DFT results

crystal	space group	case	theory	remark	result
C₄H₃BrN₂	P2₁/c	at 1 GPa	r²SCAN+D3(BJ)	-	hole mass (harmonic mean over directions) 1.619 m_e
Ge₂Si₁₁C	Imm2	+2.4% biaxial strain in the (100) plane	r²SCAN	-	volume 19.5 Å³/atom
C₄H₁₂CuN₂O₄	P2₁/c	at 2 GPa	mTASK	doubtful: the run may have ended in a false, metastable or unconverged electronic or spin state	mean electron effective mass 5.59 m_e
WMo3	Fm-3m	at 5 GPa	optB88-vdW	-	bulk modulus 291 GPa
FeTl₂F₅	P4/mmm	-	GGA-PBEsol	-	volume 18.6 Å³/atom
C6Cl4O2	P21/c	-0.75% biaxial strain in the (001) plane	GAM	doubtful	hole mass (harmonic mean over directions) 3.048 m_e
Mo₃V₃Si₂	R32	+1.8% shear strain between [1-100] and [0001]	r²SCAN	-	mean distance to the nearest neighbour 2.443 Å; shortest distance from Si to its first shell of neighbours 2.614 Å; longest distance from Si to its first shell of neighbours 2.731 Å
tetragonal MoSrO₃	-	-	vdW-DF2	-	density of states within about 0.4 eV of the Fermi level 0.471 states/eV per atom